Calculated properties

The (101) surface plane of MoIr2 (I4_1/amd, no. 141) (film thickness 7.6 Å) was studied in r2SCAN, where its surface energy γ equals 3.4 J/m². The (100) surface plane of Hf2Zr2Nb3N7 (C2/m, no. 12) (film thickness 9.9 Å) was studied in PET-OMat-S (machine-learned potential), where its surface energy γ equals 1.7 J/m². The (11-20) surface plane of Co3NiCu3 (R3m, no. 160) (film thickness 4.9 Å) was studied in PBEsol, where its surface energy γ equals 2.4 J/m². The (101) surface of TaPt4 (I4/m) (13.3 Å film) was studied in EAM (force field), where its surface energy γ equals 2.2 J/m². The (010) surface plane of TaNb2Mo3 (Amm2, no. 38) (film thickness 9.6 Å) was studied in HSE06 (remark: doubtful: it includes the strain energy of another functional's geometry), where its surface energy γ equals 3.3 J/m². Within PET-OMat-S (machine-learned potential), the (010) surface of Y2ScIn3Se6 (C2/m) (12.0 Å film) is found to have a surface energy γ of 0.5 J/m². Within MACE-MPA-0 (machine-learned potential), the (110) surface plane of Cu2HgGeS2Te2 (Fmm2, no. 42) (film thickness 5.8 Å) is found to have a surface energy γ of 0.2 J/m². Within LDA, the (101) surface of MoCuAl4 (P4/mmm) (16.9 Å film) (remark: doubtful: it includes the strain energy of another functional's geometry) is found to have a surface energy γ of 1.5 J/m². When Cu0.8Au0.2 (alloy) is measured, the mean surface energy is 1.16 J/m² (1123 K). The (010) surface plane of AuCu4 (Immm, no. 71) (film thickness 7.1 Å) was studied in BEEF-vdW (remark: doubtful: it includes the strain energy of another functional's geometry), where its surface energy γ equals 1.3 J/m². The (110) surface plane of α-rubidium telluride (film thickness 9.4 Å) was studied in HSE12s+SOC (remark: doubtful: it includes the strain energy of another functional's geometry), where its surface energy γ equals 0.2 J/m². The (010) surface plane of Au7Zn2Ga2 (Imm2, no. 44) (film thickness 18.5 Å) was studied in HISS (remark: doubtful: it includes the strain energy of another functional's geometry), where its surface energy γ equals 0.7 J/m². Within HSE12, the (110) surface plane of KAuC2 (P4/mmm, no. 123) (film thickness 9.0 Å) (remark: doubtful: it includes the strain energy of another functional's geometry) is found to have a surface energy γ of 0.1 J/m². The (010) surface plane of Y3FeAg (P2_1/m, no. 11) (film thickness 5.7 Å) was studied in HSE06 (remark: doubtful: it includes the strain energy of another functional's geometry), where its surface energy γ equals 1.0 J/m². The (110) surface plane of TiNbSi4 (F222, no. 22) (film thickness 6.2 Å) was studied in r2SCAN (remark: doubtful: it includes the strain energy of another functional's geometry), where its surface energy γ equals 2.5 J/m². Within r2SCAN, the (010) surface plane of RbCl2F (Cm, no. 8) (film thickness 6.9 Å) is found to have a surface energy γ of 0.1 J/m². Within LDA, the (100) surface plane of AlB2N2P (I-4m2, no. 119) (film thickness 8.9 Å) (remark: doubtful: it includes the strain energy of another functional's geometry) is found to have a surface energy γ of 1.6 J/m². Within HSE06, the (110) surface of Co4NiAl5 (P4/mmm) (8.0 Å film) (remark: doubtful: it includes the strain energy of another functional's geometry) is found to have a surface energy γ of 2.3 J/m². The (010) surface plane of TaV4Ga3 (Immm, no. 71) (film thickness 10.3 Å) was studied in PBEsol, where its surface energy γ equals 2.6 J/m². Within vdW-DF3-opt1, the (101) surface plane of HfV2Ga4 (I4/mmm, no. 139) (film thickness 16.0 Å) (remark: doubtful: it includes the strain energy of another functional's geometry) is found to have a surface energy γ of 1.7 J/m². The (100) surface plane of ZrNbGa (P4/nmm, no. 129) (film thickness 7.6 Å) was studied in GAM (remark: doubtful: it includes the strain energy of another functional's geometry), where its surface energy γ equals 2.4 J/m². Within SCAN+rVV10, the (10-10) surface plane of Hf6PtSe2 (P-62m, no. 189) (film thickness 6.4 Å) (remark: doubtful: it includes the strain energy of another functional's geometry) is found to have a surface energy γ of 1.5 J/m². Within PET-OMat-S (machine-learned potential), the (100) surface of Fe4Pt2Pd2Ni (C2/m) (5.4 Å film) is found to have a surface energy γ of 1.9 J/m². Within r2SCAN, the (110) surface plane of Co2PtNi2Al5 (P4/mmm, no. 123) (film thickness 6.0 Å) is found to have a surface energy γ of 2.0 J/m². The (11-20) surface plane of Cr2InCl6 (P-31m, no. 162) (film thickness 12.4 Å) was studied in PET-OMat-S (machine-learned potential), where its surface energy γ equals 0.1 J/m².